Simulation summary

Compound & Space group & Case & Method & Calculated gap between the highest occupied and lowest unoccupied levels [eV] & Total spin moment per cell [Bohr magnetons] & max. atomic spin moment m$_{s}$ [Bohr magnetons] \\
\hline
RbCrO3Cl & P21/c & neutral Li interstitial, 24-atom cell & DD-PBE0 & 2.588 & 1 & 0.983 \\